First-principles data

MoCl₅ adsorbed on hydroxylated α-Al₂O₃(0001) with 15.3 × 10¹⁴ bridging OH per cm² (undissociated, 0.73 molecules/nm²) was studied in r2SCAN+rVV10 (remark: not checked against measurements; at best metastable, as a reacted form is lower in r2SCAN+rVV10; a bond of the surface opens), where its adsorption energy (negative if bound) equals -1.08 eV.

CH₄ adsorbed on an aluminum-terminated γ-TiAl(110) slab was studied in r2SCAN+rVV10//rev-vdW-DF2 (remark: the same calculation in rev-vdW-DF2 missed its lab check; the slab's lower magnetic state isn't used), where its adsorption energy (negative if bound) equals -0.11 eV.

Within rev-vdW-DF2, SiH₃N(C(CH₃)(NCH₃))(CH₃) adsorbed on Si-terminated CoSi₂(111) (remark: this method missed its lab check) is found to have an adsorption energy (negative if bound) of -1.10 eV and a formation energy (against CH4(g), NH3(g), SiH4(g) and H2(g)) of 3.17 eV.

Within RPA@PBEsol//r2SCAN+rVV10, adsorbed AlCl₃ on a hydroxylated monoclinic HfO₂(1̄11) slab with 2.3 terminal OH, 2.3 bridging OH and 2.3 H₂O per square nanometre (undissociated, 0.76 molecules/nm²) (remark: not checked against measurements; counts from the monomer, though the vapour can be largely dimers; a bond of the surface opens) is found to have an adsorption energy (negative if bound) of -2.66 eV.

bis(N,N'-diisopropylacetamidinato)nickel adsorbed on α-cristobalite SiO2(101) with 4.9 single silanols per nm² (undissociated, 0.61 molecules/nm²) was studied in RPBE-D3//r2SCAN+rVV10 (remark: the same calculation in r2SCAN+rVV10 missed its lab check), where its adsorption energy (negative if bound) equals -1.69 eV.

Within ωB97M-V//r2SCAN+rVV10, (CH3)2AlCl adsorbed on the Ge(111) surface with each topmost Ge bonded to a single H (undissociated, 0.80 molecules/nm²) (remark: not checked against measurements; counts from the monomer, though the vapour can be largely dimers) is found to have an adsorption energy (negative if bound) of -0.51 eV.

NH2 adsorbed on bare Pd(111) (coverage 0.95 per nm², intact) was studied in RPA@PBEsol//r2SCAN+rVV10, where its adsorption energy (negative if bound) equals -2.32 eV.

Within RPA@PBEsol//r2SCAN+rVV10, the MoO₂Cl₂/anatase TiO₂(101) adsorption system with a bare substrate (undissociated, 0.86 molecules/nm²) (remark: not checked against measurements; partly dissociated, with a bond stretched by over 18%) is found to have an adsorption energy (negative if bound) of -1.33 eV.

MoO₂Br₂(ads) on O-precovered Mo(110) with an O areal density of 10.7 × 10^14 cm⁻² (in-plane cell area 1.12 nm²) was studied in rev-vdW-DF2 (remark: this method missed its lab check on clean surfaces; the layer rearranges into a higher form than its reference, and a lower one may exist; it may split as it lands; the layer has a lower arrangement that the search missed), where its adsorption energy (negative if bound) equals -2.95 eV and its change in adsorption energy from the clean surface (positive if weaker) equals 2.49 eV.

Within optB88-vdW//rev-vdW-DF2, CH3CH(CH3)CH3 adsorbed on Ru(0001) (remark: the same calculation in rev-vdW-DF2 missed its lab check) is found to have an adsorption energy (negative if bound) of -0.62 eV and a formation energy (against CH4(g) and H2(g)) of 1.28 eV.

Within vdW-DF2, SiMe3(NEt2) adsorbed on TiN(111), with a full layer of NH in the places of the next N (undissociated, 1.08 molecules/nm²) (remark: not checked against measurements; an idealized termination) is found to have an adsorption energy (negative if bound) of -0.64 eV.

Within ωB97M-V//r2SCAN+rVV10, iPrOH adsorbed on Si(100)-(2×1), with one NH2 and one H on each dimer, and every NH2 on the same side of the row (undissociated, 0.85 molecules/nm²) (remark: not checked against measurements) is found to have an adsorption energy (negative if bound) of -0.65 eV.

Within optB88-vdW//rev-vdW-DF2, the RhF₃ adsorbate on the Al/Rh-terminated RhAl(110) facet (remark: the same calculation in rev-vdW-DF2 missed its lab check; some starts fell apart, so it may be short-lived) is found to have an adsorption energy (negative if bound) of -5.09 eV and a formation energy (against Rh(s), HF(g) and H2(g)) of -0.53 eV.

pyridine adsorbed on 4H-SiC(0001), with one OH on each top Si atom (undissociated, 1.02 molecules/nm²) was studied in HSE06-D3//r2SCAN+rVV10 (remark: not checked against measurements; an idealized termination), where its adsorption energy (negative if bound) equals -0.51 eV.

Within RPBE//rev-vdW-DF2, the adsorbed Si(CH₃)₃(OC(CH₃)(CHC(CH₃)(O))) species on the (111) facet of Cu (remark: the same calculation in rev-vdW-DF2 missed its lab check) is found to have an adsorption energy (negative if bound) of 0.47 eV and a formation energy (against CH4(g), H2O(g), SiH4(g) and H2(g)) of 7.55 eV.

Within RPBE//rev-vdW-DF2, Ti(CH3)2Cp2 adsorbed on Al-terminated Al3Ti(110) (remark: the same calculation in rev-vdW-DF2 missed its lab check; some starts fell apart, so it may be short-lived) is found to have an adsorption energy (negative if bound) of 0.19 eV and a formation energy (against Ti(s), CH4(g) and H2(g)) of 13.51 eV.

Within optB88-vdW//rev-vdW-DF2, C₂H₄ on Al/Ni-terminated NiAl(110) in the presence of preadsorbed CN (4.3 × 10¹⁴ cm⁻²) (in-plane cell area 0.94 nm²) (remark: the same calculation in rev-vdW-DF2 missed its lab check on clean surfaces; the search may have missed a lower arrangement of the layer) is found to have an adsorption energy (negative if bound) of -0.62 eV and a change in adsorption energy from the clean surface (positive if weaker) of -0.18 eV.

AsH3 adsorbed on bare amorphous InGaZnO4 (coverage 0.86 per nm², intact) was studied in ωB97M-V//r2SCAN+rVV10 (remark: not checked against measurements; one small patch, and a learned potential made the glass), where its adsorption energy (negative if bound) equals -0.97 eV.

Within rev-vdW-DF2//r2SCAN+rVV10, H₂S on the bare, symmetric-dimer (2×1)-reconstructed diamond(100) surface (undissociated, 0.99 molecules/nm²) (remark: the same calculation in r2SCAN+rVV10 missed its lab check; at best metastable, as a reacted form is lower in r2SCAN+rVV10) is found to have an adsorption energy (negative if bound) of -0.29 eV.

SiH3(NMe2) adsorbed on hydroxylated bixbyite Y2O3(111), with 3.1 bridging OH per nm² (undissociated, 0.52 molecules/nm²) was studied in HSE06-D3//r2SCAN+rVV10 (remark: not checked against measurements), where its adsorption energy (negative if bound) equals -1.77 eV.

Within rev-vdW-DF2, Al(N(CH3)2)2(CH3O) adsorbed on Al-terminated Al3Ta(110) (remark: this method missed its lab check) is found to have an adsorption energy (negative if bound) of -3.42 eV and a formation energy (against Al(s), CH4(g), NH3(g), H2O(g) and H2(g)) of 0.33 eV.

Within rev-vdW-DF2, CH₃CH₂OH adsorbed on Rh(111) already carrying 9.9 CO adsorbates per square nanometre (in-plane cell area 1.01 nm²) (remark: this method missed its lab check on clean surfaces) is found to have an adsorption energy (negative if bound) of -0.77 eV and a change in adsorption energy from the clean surface (positive if weaker) of -0.01 eV.

Within HSE06-D3//r2SCAN+rVV10, ZnEt2 adsorbed on GaN(0001), with OH on three in four of the top Ga atoms and H2O on the rest (coverage 0.95 per nm², intact) (remark: not checked against measurements; the slab has an unscreened polarization field; the surface is metastable, as it has a lower form) is found to have an adsorption energy (negative if bound) of -0.61 eV.

SiH₃N(CH₃)₂ adsorbed on the (101̄2) facet of TaSi₂ with Si as the terminating layer was studied in optB88-vdW//rev-vdW-DF2 (remark: the same calculation in rev-vdW-DF2 missed its lab check; some starts fell apart, so it may be short-lived), where its adsorption energy (negative if bound) equals -1.48 eV and its formation energy (against CH4(g), NH3(g), SiH4(g) and H2(g)) equals 0.10 eV.